Task: estimate the HISS result for Ba2Bi2Sn (001) in #71 (5.1 Å thick layer).
Answer: density of states within about 0.2 eV of the Fermi energy 0.852 states/eV per atom

Task: estimate the r²SCAN result for In3Al2GaN5As in Cm.
Answer: volume 14.7 Å³/atom

Task: estimate the PET-OMAD-S (machine-learned potential) result for C4Mo2NbTi (010) in #12 (7.7 Å thick layer).
Answer: surface energy γ 2.96 J m⁻²

Task: estimate the r²SCAN result for Cl substituting for S (site 3 of 3) in MgLa3AlS7 in P63 (1 in 14) (remark: doubtful).
Answer: net magnetic moment of the simulation cell (spin only) 0.329 μ_B and largest on-site spin moment 0.033 μ_B

Task: estimate the r2SCAN+rVV10 result for an atomically thin sheet of Cu2MoSe4 in #121 (4-layer).
Answer: mean NN distance 2.373 Å, thickness between the outermost atoms 18.92 Å and average interlayer distance d 5.370 Å

Task: estimate the HSE06 result for Ca2N5W2 (001) in #12 (11.4 Å thick layer).
Answer: computed band gap E_g 0.00 eV

Task: estimate the r²SCAN result for a neutral Mg vacancy in MgLaCu2Si2 in C2/m (24-atom cell, from the pure elements).
Answer: ΔE_f 1.91 eV

Q: What does HSE06+D3 give for Ga3In3S2Te4 in #8?
A: The a-axis length is 18.81 Å, the b-axis lattice constant is 4.008 Å, the lattice parameter c is 10.37 Å, the ρ is 5.008 g/cm3, the mean NN distance is 2.582 Å and the conventional unit-cell parameter β is 106.8 degrees.

Q: What does r²SCAN give for Ga4Al2AsSb5 in C2?
A: The computed smallest direct gap is 0.821 eV.

Task: estimate the BEEF-vdW result for Si replacing As in As3Te4Y8Zn in #166 (1 out of 6).
Answer: substitution energy E_sub 1.46 eV

Task: estimate the revTPSS result for a neutral Rb interstitial in RbNaAgSb in P21/m (32-atom cell, from the pure elements) (remark: doubtful: it includes the strain energy of another functional's geometry).
Answer: ΔE_f 1.29 eV

Q: What does r²SCAN give for Ag replacing Cu in Cu2HgSnTe4 in #121 (1 out of 8)?
A: The substitution energy E_sub is 0.07 eV.

Q: What does HSE06 give for CuIn3 (110) in #11 (7.1 Å thick layer) (remark: doubtful)?
A: The density of states within about 0.2 eV of the Fermi energy is 0.293 states/eV per atom.

When Pb0.5Sr0.5TiO3 (alloy) is measured, the optical gap is 3.55 eV (film).
Task: estimate the DD-r2SCANH result for a neutral Pb vacancy in SrPbTi2O6 in C2/m (40-atom cell).
Answer: computed largest energy gap near the Fermi level 2.974 eV and computed E_LUMO − E_HOMO 2.974 eV

Q: What does PBEsol give for a neutral N vacancy in SrCaNI in P63mc (32-atom cell)?
A: The computed E_LUMO − E_HOMO is 0.000 eV.

Task: estimate the HSE06 result for Bi2Rh3S2 in #166.
Answer: density of states within about 0.4 eV of the Fermi energy 0.466 states/eV per atom

Q: What does SG4 give for Au2PdPt3Zn2 in #107?
A: The density of states within about 0.4 eV of the Fermi energy is 0.421 states/eV per atom.

Q: What does PBEsol give for Pt2Th (001) in #139 (7.2 Å thick layer)?
A: The surface energy γ is 1.20 J m⁻².

Q: What does GW (G0W0@r2SCAN) give for neutral Se on the S site (next to 3 Ga) in Ga2In2SSe3 in #6 (32-atom simulation cell)?
A: The computed largest energy gap near the Fermi level is 1.729 eV and the computed E_LUMO − E_HOMO is 1.729 eV.

Q: What does PBEsol give for Cu7Pd2 (0001) in #162 (12.5 Å thick layer)?
A: The density of states within about 0.2 eV of the Fermi energy is 0.356 states/eV per atom.

Task: estimate the LDA result for Hf substituting for Ti in Ti2Ni3Si4 in P-3m1 (1 in 8).
Answer: density of states within about 0.4 eV of the Fermi energy 0.427 states/eV per atom

Q: What does mTASK give for an atomically thin sheet of Cl2MoO2 in #26 (2-layer)?
A: The ionization potential (IP) is 8.70 eV.

Q: What does LDA give for Au2Nb5Zr in #115 (remark: doubtful: it includes the strain energy of another functional's geometry)?
A: The formation energy from the elements is -0.17 eV atom⁻¹.

Task: estimate the MS0 result for the neutral I vacancy (site 2 of 2) in I6LaNa2Tl in #146 (pure-element reservoirs, 30-atom supercell) (remark: doubtful: it includes the strain energy of another functional's geometry).
Answer: ΔE_f 3.16 eV